DFT results

Within PBEsol+DMFT, cubic Ni3Ta [Pm-3m] is found to have a calculated bandgap energy of 0.00 eV. Experimentally, ZnSe (F-43m) has an electron mass of 0.16 m_e (zone-centre band edge, estimated for 0 K). rhombohedral zinc selenide [R3m] was studied in optB88-vdW, where its electron effective mass m* equals 0.10 m0. tetragonal CaCo2Si2 [I4/mmm] was studied in DFT-HSE06, where its incompressibility equals 120 GPa. Within HSEsol, a sheet of BiSbTe3 (+4% uniaxial strain along a shortest lattice vector, other dimensions held) is found to have a CBM depth below vacuum of 4.69 eV. Within DFT-PBEsol, Co4Pt3Ni [Immm] is found to have a density of states N(E) averaged over approximately EF ± 0.2 eV of 1.109 states/eV per atom, an electron spin polarization in an energy window around EF of -59.84 % and a largest local magnetic moment (spin contribution) of 1.813 Bohr magnetons. TaNbPd6 [P-6m2] (-2% biaxial strain in the (11-20) plane) was studied in HSEsol+SOC, where its calculated bandgap energy equals 0.00 eV. Within PBEsol+DMFT, orthorhombic CaCu2O3 [Cmmm] is found to have a largest screened d-shell local moment in the paramagnetic phase of 0.784 Bohr magnetons and a maximum instantaneous local moment of a d shell of 0.916 Bohr magnetons. Within DFT-r2SCAN, tetragonal calcium metatantalate [P4/mmm] is found to have a C33 of 472.6 GPa, a C44 of 56.98 GPa, a Hill-averaged Poisson ratio of 0.303, a vL (polycrystal) of 7.180 km/s, an isotropic aggregate VS of 3.819 km/s and a Debye temperature from elastic wave velocities of 533.9 K. Within DFT-r2SCAN, monoclinic SbScSe3 [Cc] (remark: doubtful: it includes the strain energy of another functional's geometry) is found to have a formation energy per atom of -0.95 eV per atom. tetragonal As2Rb2SSc2 [I4/mmm] was studied in DFT-r2SCAN, where its density of states N(E) averaged over approximately EF ± 0.2 eV equals 0.251 states/eV per atom. rhombohedral Cu3Pb [R-3m] was studied in DFT-r2SCAN, where its density of states N(E) averaged over approximately EF ± 0.4 eV equals 0.294 states/eV per atom and its ΔE (vs. Pmmn phase) equals -25.87 meV per atom. Within DFT-r2SCAN, chalcopyrite silver thiogallate [I-42d] ((100) in-plane biaxial strain of +3.6%, no out-of-plane cell relaxation) is found to have an electron effective mass m* of 0.17 m0.